Simulation summary

ThCr2Si2-type Co2LaSi2; DFT-PBE; DOS within ~0.2 eV of EF: 0.771 states/eV per atom
delafossite InCuO2 in R-3m, +2.25% biaxial strain in the (0001) plane, other dimensions held; DFT-PBE; mean nearest-neighbor separation: 1.955 Å; smallest first-neighbour distance of oxygen: 1.858 Å; maximum distance from O to its first-shell neighbors: 1.858 Å
NiCo2Fe in P4/mmm, -0.5% biaxial strain in the (100) plane; PET-OMat-S (machine-learned potential); strain energy per atom: 0.274 meV/atom; mean biaxial stress (tension positive): -0.890 GPa
MnRu2Nb in Fm-3m; PW91; total magnetic moment per atom: 1.02 μ_B/atom
CuNi2Co in C2/m, +2% biaxial strain in the (001) plane, other dimensions held; DFT-PBEsol; DOS within ~0.2 eV of EF: 1.119 states/eV per atom; mean carrier speed at the Fermi energy: 2.524 10⁵ m/s; spin polarization near the Fermi level: -68.41 %; maximum site-projected spin moment: 1.694 Bohr magnetons; strain energy per atom: 12.38 meV/atom; mean biaxial stress (tension positive): 8.914 GPa
TiMo4 in R-3m, at 2 GPa; DFT-PBEsol; volumetric change: -0.911 %
Ba2SnMnO6 in P4/mmm; BLYP (remark: not the ground state); theoretical bandgap energy: 0.00 eV
AlRuBi2O6 in P4/mmm, at 8 GPa; PBE+U; DOS within ~0.2 eV of EF: 0.327 states/eV per atom; spin polarization near the Fermi level: -15.13 %; maximum site-projected spin moment: 0.742 Bohr magnetons
Zr3N2 in R-3m; DFT-PBEsol (remark: doubtful: it includes the strain energy of another functional's geometry); formation energy per atom: -1.77 eV/atom
SnZn2GeO6 in R3; PBE0@PBE; theoretical smallest valence-to-conduction band gap at the same k-point: 4.183 eV
wurtzite BN, -1.5% biaxial strain in the (0001) plane; DFT-PBEsol; lowest zone-center optical phonon frequency (negative if imaginary): 470.7 cm-1
L10 NiCu, +2% uniaxial strain along [100]; DFT-PBEsol; strain energy per atom: 2.481 meV/atom; uniaxial stress σ (positive in tension): 3.244 GPa
Ge2SSe in P4/mmm; DFT (LDA); lowest zone-center optical phonon frequency (negative if imaginary): -111.6 cm-1
Al2TaNbO8 in Cm, -1.2% biaxial strain in the (010) plane; DFT-PBE; strain energy per atom: 4.150 meV/atom; mean biaxial stress (tension positive): -4.483 GPa
RhRu3 in Pm-3m, +1% biaxial strain in the (110) plane; DFT-PBEsol; DOS within ~0.2 eV of EF: 0.972 states/eV per atom; mean carrier speed at the Fermi energy: 6.122 10⁵ m/s; strain energy per atom: 5.866 meV/atom; mean biaxial stress (tension positive): 6.900 GPa
Ge2N2O in Cmc21; DFT-PBEsol; theoretical bandgap energy: 2.79 eV